First-principles data

According to LDA, Ag3AsK3Sb (R3m) has an E_mix (ref. K3Ag3Sb2 and K3Ag3As2, both R-3m) of 4.159 meV atom⁻¹.